- pyrite-type NiP2: DFT (LDA) bulk modulus B 178 GPa